| crystal | case | method | remark | result |
|---|---|---|---|---|
| methylated a-SiO2 slab modeling SiOCH, bearing 2.8 Si-CH3 groups and 1.4 OH groups per nm² | reaction OH* + Si(nBu)(OH)3 → C4H11O3Si* + H2O (Si(nBu)(OH)3 = butyltrihydroxysilane), lateral cell area 1.45 nm², under 10 Pa of gas | transition-state theory on ωB97M-V//r²SCAN+rVV10 | r2SCAN+rVV10 missed its lab check on sticking probabilities; one patch of a glass that a learned potential made; the slab may have a lower form; with estimated vibrations | log k (base 10, k in s⁻¹) for the surface reaction from the adsorbed state at 250 °C -1.6 |
| a-HfO2 with an OH site density of 6.7 sites/nm² | reaction MoCl5 → MoCl4* + Cl* at a full inhibitor layer of aniline (bound by aniline + OH* → C6H6N* + H2O; 4.2 per nm²), less one molecule per cell,, lateral cell area 1.19 nm², under 10 Pa of gas | transition-state theory on HSE06-D3(BJ)//r²SCAN+rVV10 | not checked against measurements; from a constrained structure, not a true saddle; one patch of a glass that a learned potential made; with estimated vibrations | log k (base 10, k in s⁻¹) for the surface reaction from the adsorbed state at 400 °C 9.7 |
| W (110), bare | reaction [C5H7O2]* + MoOF4 → F* + [C5H7O2]MoOF3* at a full inhibitor layer of acetylacetone (enol) (bound by Hacac → C5H7O2* + ½ H2; 2.7 per nm²), lateral cell area 1.48 nm², under 10 Pa of gas | transition-state theory on rev-vdW-DF2//r²SCAN+rVV10 | not checked against measurements; an unconfirmed saddle; the adsorbed precursor is ionized, so this holds only at about one per cell; with estimated vibrations | log k (base 10, k in s⁻¹) for the surface reaction from the adsorbed state at 400 °C 3.3 |
| Cu (111), bare | reaction [C4H9S]* + HfCp(NMe2)3 → NMe2* + [C4H9S]Hf(C5H5)(NMe2)2* (HfCp(NMe2)3 = (cyclopentadienyl)tris(dimethylamido)hafnium) at a full inhibitor layer of diethyl sulfide (bound by Et2S → C4H9S* + ½ H2; 2.7 per nm²), less one molecule per cell,, lateral cell area 1.48 nm², under 10 Pa of gas | transition-state theory on optB88-vdW//r²SCAN+rVV10 | not checked against measurements; an unconfirmed saddle; with estimated vibrations | log k (base 10, k in s⁻¹) for the surface reaction from the adsorbed state at 250 °C -7.2 |
| Mo (110), bare | reaction [C5H7O2]* + Ru(tmm)(CO)3 → [C5H7O2]Ru(tmm)(CO)2* + CO (Ru(tmm)(CO)3 = tricarbonyl(trimethylenemethane)ruthenium) at a full inhibitor layer of acetylacetone (enol) (bound by Hacac → C5H7O2* + ½ H2; 3.3 per nm²), less one molecule per cell,, lateral cell area 1.54 nm², under 10 Pa of gas | transition-state theory on optB88-vdW//r²SCAN+rVV10 | not checked against measurements; from a constrained structure, not a true saddle; the constraint may raise the top; with estimated vibrations | log k (base 10, k in s⁻¹) for the surface reaction from the adsorbed state at 250 °C -1.2 |
| Al2O3 (amorphous, 7.2 surface F per nm²) | reaction aniline → NHPh* + H* (by N-H scission), lateral cell area 1.11 nm², under 10 Pa of gas | transition-state theory on ωB97M-V//r²SCAN+rVV10 | r2SCAN+rVV10 missed its lab check on sticking probabilities; includes a rearrangement of the surface; one patch of a glass that a learned potential made; the slab has a lower form; with estimated vibrations | log k (base 10, k in s⁻¹) for the surface reaction from the adsorbed state at 250 °C -5.1 |
| Si(100)-(2×1), with one H on each dimer atom | reaction Mo(MeCp)(CO)2(NO) → Mo(CO)2(NO)* + MeCp* (opening one of the surface's Si-Si bonds; Mo(MeCp)(CO)2(NO) = dicarbonyl(methylcyclopentadienyl)(nitrosyl)molybdenum), 1.18 nm² cell, gas at 10 Pa | transition-state theory on optB88-vdW//r²SCAN+rVV10 | r2SCAN+rVV10 missed its lab check on sticking probabilities; a lower path may exist; with estimated vibrations | log k (base 10, k in s⁻¹) for the surface reaction from the adsorbed state at 250 °C -14.0 |
| bare TiN(100) | reaction Ru(chd)(CO)3 → C9H7O3Ru* + H* (by C-H scission, on the surface's metal atoms; Ru(chd)(CO)3 = tricarbonyl(1,3-cyclohexadiene)ruthenium) at a full inhibitor layer of butanethiol (bound by BuSH → C4H9S* + ½ H2; 5.6 per nm²), less one molecule per cell,, 1.78 nm² cell, gas at 10 Pa | transition-state theory on optB88-vdW//r²SCAN+rVV10 | not checked against measurements; from a constrained structure, not a true saddle; the reference layer relaxed to a lower form; with estimated vibrations | log k (base 10, k in s⁻¹) for the surface reaction from the adsorbed state at 250 °C -17.5 |
| Ru (0001), bare | reaction Ru(PhEt)(Et-chd) → Ru(PhEt)* + Et-chd* (Ru(PhEt)(Et-chd) = (1-ethyl-1,4-cyclohexadiene)(ethylbenzene)ruthenium) at a full inhibitor layer of butanal (bound by butanal → C4H7O* + ½ H2; 3.8 per nm²), lateral cell area 1.57 nm², under 10 Pa of gas | transition-state theory on optB88-vdW//r²SCAN+rVV10 | not checked against measurements; a surface atom is drawn up, over an unknown barrier; from a constrained structure, not a true saddle; its electronic state is in doubt; the inhibitors move aside, over an unknown barrier; with estimated vibrations | log k (base 10, k in s⁻¹) for the surface reaction from the adsorbed state at 250 °C -36.2 |
| amorphous Si3N4 with 4.3 NH2 and 4.3 NH per nm² | reaction N-H* + AlHMe2 → N-AlHMe* + CH4 (AlHMe2 = hydridodimethylaluminium), 1.16 nm² cell, gas at 10 Pa | transition-state theory on rev-vdW-DF2//r²SCAN+rVV10 | this method missed its lab check on sticking probabilities; a higher saddle may lie on the way; its edge-sharing tetrahedra may be unusually reactive; one patch of a glass that a learned potential made; the slab has a lower form; with estimated vibrations | log k (base 10, k in s⁻¹) for the surface reaction from the adsorbed state at 250 °C 3.0 |
| Cu2O(100) with 5.6 bridging OH per nm² (a model of copper's native oxide) | reaction Ru(C6H6)(chd) → Ru(C6H6)* + chd (Ru(C6H6)(chd) = (benzene)(1,3-cyclohexadiene)ruthenium), 1.43 nm² cell, gas at 10 Pa | transition-state theory on rev-vdW-DF2//r²SCAN+rVV10 | this method missed its lab check on sticking probabilities; a lower path may exist; from a constrained structure, not a true saddle; with estimated vibrations | log k (base 10, k in s⁻¹) for the surface reaction from the adsorbed state at 250 °C -14.7 |
| amorphous Si2N2O slab bearing NH2 (1.7 nm⁻²), OH (3.4 nm⁻²) and NH (3.4 nm⁻²) | reaction N-H* + Ge2H6 → N-GeH2(GeH3)* + H2, lateral cell area 1.18 nm², under 10 Pa of gas | transition-state theory on rev-vdW-DF2//r²SCAN+rVV10 | this method missed its lab check on sticking probabilities; its edge-sharing tetrahedra may be unusually reactive; one patch of a glass that a learned potential made; the slab has a lower form; with estimated vibrations | log k (base 10, k in s⁻¹) for the surface reaction from the adsorbed state at 250 °C -4.7 |
| disordered RuO2 layer on Ru(0001), with 3.8 OH per nm² (a model of ruthenium's native oxide) | reaction O-H* + Ru(EtCp)2 → O-Ru(EtCp)* + EtCpH (Ru(EtCp)2 = bis(ethylcyclopentadienyl)ruthenium) at a full inhibitor layer of (dimethylamino)trimethylsilane (bound by SiMe3(NMe2) + H* → SiC3H9* + C2H7N; 2.5 per nm²), less one molecule per cell,, 1.57 nm² cell, gas at 10 Pa | transition-state theory on optB88-vdW//r²SCAN+rVV10 | not checked against measurements; an unconfirmed saddle; its electronic state is in doubt; one patch of a glass that a learned potential made; with estimated vibrations | log k (base 10, k in s⁻¹) for the surface reaction from the adsorbed state at 250 °C -9.0 |
| a-Ta2O5 with an OH site density of 4.7 sites/nm² | reaction HfCp2Me2 → Hf(C5H5)2Me* + Me* (HfCp2Me2 = bis(cyclopentadienyl)dimethylhafnium), lateral cell area 1.27 nm², under 10 Pa of gas | transition-state theory on rev-vdW-DF2//r²SCAN+rVV10 | this method missed its lab check on sticking probabilities; one patch of a glass that a learned potential made; the slab has a lower form; with estimated vibrations | log k (base 10, k in s⁻¹) for the surface reaction from the adsorbed state at 250 °C 6.0 |
| Co (0001), bare | reaction Ti(NMe2)4 → Ti(NMe2)3* + NMe2* (Ti(NMe2)4 = tetrakis(dimethylamido)titanium), lateral cell area 0.84 nm², under 10 Pa of gas | transition-state theory on rev-vdW-DF2//r²SCAN+rVV10 | this method missed its lab check on sticking probabilities; crowded by its periodic images; the saddle may be that of another motion | log k (base 10, k in s⁻¹) for the surface reaction from the adsorbed state at 250 °C 8.0 |